r2SCAN run on Hf₂ZrZnN (Cmcm) finished: zz component of the Hf electric-field-gradient tensor in its principal axis system = 11.3 ×10²¹ V/m², hafnium electric field gradient (EFG) asymmetry parameter = 0.05, Hf quadrupolar coupling magnitude = 924 MHz, highest-frequency Hf NQR line = 198 MHz, zz component of the Zr electric-field-gradient tensor in its principal axis system = 10.4 ×10²¹ V/m², zirconium electric field gradient (EFG) asymmetry parameter = 0.05
r2SCAN run on Gd₃NbO₇ (Pnma) finished: zz component of the Nb electric-field-gradient tensor in its principal axis system = 6.46 ×10²¹ V/m², niobium electric field gradient (EFG) asymmetry parameter = 0.24, Nb quadrupolar coupling magnitude = 50.0 MHz, highest-frequency Nb NQR line = 8.30 MHz